Simulation summary

compound	case	theory	result
gas-phase oxidative addition Ir(hfac)(CO) + H2 → IrH2(hfac)(CO)	hfac: hexafluoroacetylacetonate	ωB97X-D3(BJ)	q_Hirshfeld(Ir) in the first reactant 0.16 e; hydrogen-hydrogen internuclear separation in the reacting bond of the second reactant 0.76 angstrom; H–H Mayer BO (reacting bond of reactant 2) 1.00
the gas-phase oxidative addition Ir(acac)(CO) + Si2H6 → Ir(SiH3)2(acac)(CO)	acac: acetylacetonate	ωB97X-D3(BJ)	q_Hirshfeld(Ir) in the first reactant 0.11 e; silicon-silicon internuclear separation in the reacting bond of the second reactant 2.33 angstrom; Si–Si Mayer BO (reacting bond of reactant 2) 0.95; Hirshfeld atomic charge of Si at the reaction center in reactant 2 0.2 e
the gas-phase oxidative addition Ir(hfac)(CO) + SiH4 → IrH(SiH3)(hfac)(CO)	hfac: hexafluoroacetylacetonate	ωB97X-D3(BJ)	q_Hirshfeld(Ir) in the first reactant 0.16 e; separation between the Si and H atoms of the second reactant's reacting bond 1.48 angstrom; second-reactant Mayer bond order for the Si–H bond that undergoes reaction 0.96; Hirshfeld charge on Si in the second reactant 0.29 e